Simulation summary

## Pt3Au (#164)
DFT-r2SCAN results
remark: the magnetic order is undecided
net magnetization: 0.22 Bohr magnetons per atom

## KNi2GaO6 (#162)
r2SCAN+U results
formation enthalpy: -1.34 eV per atom

## Pt12Si5P (#123)
DFT-r2SCAN results
formation enthalpy: -0.69 eV per atom

## (107) Pd2Al5 surface (#139)
DFT-PBEsol results
surface energy σ: 1.12 J m⁻²

## Ni3Ir2Cu2Pb (#129)
DFT-r2SCAN results
bulk modulus: 103 GPa

## YCoNi3B (#191)
DFT-r2SCAN results
shear modulus G: 73 GPa
elastic modulus (E): 190 GPa

## W17FeSi36 (P4/mmm)
DFT-r2SCAN results
calculated band gap Eg: 0.00 eV

## Mg11PdW12O48 (#3)
r2SCANh results
calculated Eg (with SOC): 2.60 eV
volumetric mass density: 7.07 g/cc
signed distance to the hull of all other phases (positive above): 9 meV per atom